compound  space group  method  density of states N(E) averaged over approximately EF ± 0.2 eV [states/eV per atom]
LaAuIn  P-62m  PBE  0.504